1. indium on the phosphorus site near the Al₂O₃/indium-terminated InP(001) interface, 1.1 Å into the InP from interface 2, the lower cation-terminated (001) face of InP against Al2O3, at a site bonded to 4 In: TASK (remark: one site in one model; shallow levels aren't counted; includes a wider rearrangement of the stack) stable charge state at the VBM of InP 2 e, stable charge state for the Fermi level at the InP conduction band minimum -2 e